Simulation summary

Si–O bond cleavage in Si(OH)₂F-OSi(OH)₃ (SiO₂ cluster model) by HO₂⁻ in aqueous solution with the anion's O–O bond left intact, with 3 extra explicit water molecules and 1 M etchant, via an associative route | LC-ωPBE-D3(BJ)/SMD//B3LYP-D4 (remark: this method missed its lab check; the change with temperature is unreliable) | log10 of the per-bond transition state theory rate in s⁻¹ at 80 °C in 1 M etchant: 4.6
AlFI₂* → AlFI* + I* step on the Al-terminated γ-TiAl(110) slab | harmonic transition-state theory on RPBE//rev-vdW-DF2 | log₁₀ of the forward rate constant kf (s⁻¹) at 200 °C: 10.6 | log₁₀ of the forward rate constant kf (s⁻¹) at 300 °C: 10.9 | log₁₀ of the forward rate constant kf (s⁻¹) at 400 °C: 11.1 | log10(k_rev/s⁻¹) at 300 °C, per site at unit coverages: 11.5 | log10 of the reaction probability per gas-surface collision at 300 °C: 0.0
Au₂InGa₂ (P6₃/mmc) | PBEsol + Boltzmann transport (remark: the same calculation in r2SCAN missed its lab check) | λa at 295 K, electron mean free path from (ρλ)_a/ρph,a: 10.1 nm | EMFP at 295 K, ∥ c (ρλ product / phonon-limited resistivity): 7.94 nm | current-weighted electron mean free path along the a axis at 295 K: 10.9 nm | current-weighted average electronic mean free path in the c direction at 295 K: 9.50 nm
reduced-density amorphous SiO₂, one Ar atom, most stable site in a single supercell, center 3.52 Å from the nearest unperturbed host atom, shortest guest–host distance d(Ar–O) = 3.52 Å, static | r2SCAN+rVV10 (remark: the glass is a bond-switching model) | maximum guest harmonic frequency in the frozen-host approximation: 40 1/cm | 2nd highest harmonic frequency of the guest (host atoms fixed): 30 1/cm | 3rd highest guest harmonic frequency in the frozen-host approximation: 30 1/cm
amorphous In-Ga oxide (In:Ga = 2:1), O atom (bonded to 3 In; 3.08 Å from the defect) at an O vacancy holding one H (charge +1; as H on metal; the missing O was bonded to 1 In and 2 Ga; nearest metals Ga at 2.1 Å, Ga at 2.5 Å, In at 3.1 Å, Ga at 3.2 Å and Ga at 3.6 Å) | r²SCAN (remark: such values missed their lab check; a learned potential made the glass) | nuclear quadrupole coupling constant C_Q of ¹⁷O: -2.29 MHz | asymmetry ηQ of the quadrupole coupling tensor: 0.82
Na adsorbed on free-standing single-layer h-BN | dielectric-dependent range-separated hybrid r2SCAN (remark: such values missed their lab check) | (+/0) thermodynamic transition level above the valence band edge: 4.04 eV | vacuum-aligned ε(+1/0): -3.81 eV
bond scission in a free La(NH₂) molecule yielding La and NH₂ | r2SCAN-D4//ωB97X-D3(BJ) (remark: not checked against measurements; an atom's spin-orbit lowering may be too small) | ΔE_diss(0 K): 3.83 eV
Si(111), with one H on each top Si atom, etch step (*Si)3SiF + HF(g) + H2O(g) → (*Si)2SiF2 + *SiH + H2O(g) (HF breaking the Si-Si back bond, with H2O as the proton's relay), 1.15 nm² cell | HSE06-D3(BJ)//r2SCAN+rVV10 (remark: not checked against measurements) | joint adsorption energy of both molecules prior to reaction, with negative values for bound states: -0.76 eV
pair of neutral Tl and Pb atoms in vacuum, lowest-energy state found, zero impact parameter, as a function of c.m. collision energy | scalar-relativistic LDA (remark: not checked against measurements; lacks spin-orbit coupling, which matters here) | distance of closest approach r0 at E = 1 eV: 2.142 Å | distance of closest approach r0 at E = 3 eV: 2.030 Å | distance of closest approach r0 at E = 10 eV: 1.832 Å | distance of closest approach r0 at E = 30 eV: 1.603 Å | distance of closest approach r0 at E = 100 eV: 1.330 Å
hcp Ru(11-20) with one adsorbed Si atom per cell, 80 Å² surface cell | r2SCAN + Boltzmann transport (remark: this method missed its lab check) | diffuse scattering fraction 1 - p (0 for specular scattering): 0.748 | Δρ·d per surface, thick-film limit, averaged over current directions: 5.76 μΩ cm nm | Δρ·d per surface, thick-film limit, I ∥ [0001]: 2.93 μΩ cm nm | Δρ·d per surface, thick-film limit, I ∥ [1-100]: 8.59 μΩ cm nm | diffuse electron scattering cross section per defect: 9.6 Å² | added resistivity × thickness versus the clean surface, scaled to one defect per nm²: 0.74 μΩ cm nm
gaseous Hf(NMe2)3, name: tris(dimethylamido)hafnium | PBE0-D3(BJ)//ωB97X-D3(BJ) (remark: not checked against measurements) | vertical ionisation energy (VIE): 5.42 eV | adiabatic ionization energy (AIE): 5.24 eV
NbF₅* + Si* → NbF₄* + SiF* on Si-terminated NbSi₂(10-12) | r2SCAN+rVV10//rev-vdW-DF2 (remark: this method puts whole depositions too far uphill) | reaction energy with each species adsorbed separately: -0.95 eV